First-principles data

OFR2 gives tetragonal Au4SnSb in P4mm, No. 99 a mean atomic volume of 20.4 A^3/atom.
DFT-LDA gives MgCdSe2 in P-3m1 a mean atomic volume of 21.1 A^3/atom.